Calculated properties

Calculations on Si-II with DFT-PBEsol yield a unit cell dimension a of 4.780 Å and a c lattice constant of 2.632 Å.

With DFT-PBEsol, we obtain for Mn2ZrSnO6 in R3, no. 146 (remark: not the ground state; doubtful: it includes the strain energy of another functional's geometry) an E_mix (ref. MnZrO3 and MnSnO3, both R3c) of 1.180 meV per atom.

With PBE+D3(BJ), we obtain for a sheet of AsSbSeTe2 in R3m, no. 160 (2L) a valence band maximum below the vacuum level of 4.7 eV.

Calculations on the (100) surface of TaNb3O8 in Cmmm (6.9 Å film) with DFT-PBEsol yield an average nearest-neighbor distance of 1.954 Å, an extent of the slab's atomic coordinates along the surface normal of 6.503 Å and a shortest interatomic distance of 1.868 Å.

Calculations on Pr2TiAlO6 in R-3, no. 148 with DFT (LDA) yield a total magnetic moment per atom of 0.5 μB/atom.

Calculations on HfZr5 in P6/mmm with PET-OMAD-S (machine-learned potential) yield a Hill shear modulus of 37.06 GPa, an E_Hill of 97.59 GPa, an elastic tensor component C11 of 163.4 GPa, an elastic tensor component C12 of 71.56 GPa, an elastic tensor component C13 of 42.51 GPa and an elastic tensor component C33 of 160.8 GPa.

With PET-OMat-S (machine-learned potential), we obtain for the (010) surface of WMo2AlN4 in Cm (6.2 Å film) an E_surf of 1.2 J m⁻².

Calculations on TiSiO4 in Cmmm with DFT-PBE yield a formation energy of -2.7 eV/atom.